First-principles data

Q: What does HSE06 hybrid DFT give for an As vacancy near the interface of HfO2 on In-terminated InAs(001) (1.9 Å into the InAs from interface 1, the upper cation-terminated (001) face of InAs against HfO2, at a site bonded to 4 In) (remark: one site in one model)?
A: The total spin magnetisation in charge state +3 is 0.00 Bohr magnetons and the d(In–In), shortest across the vacancy in the +3 charge state is 5.12 Å.

Task: estimate the HSE06 hybrid DFT result for zirconium adatom on a free-standing trigonal-prismatic (2H) MoTe₂ monolayer (remark: the same atoms are lower as another defect; may be a broken-symmetry spin state; such sites, shapes and spins missed their lab check).
Answer: μ_spin, net, at charge 0 2 Bohr magnetons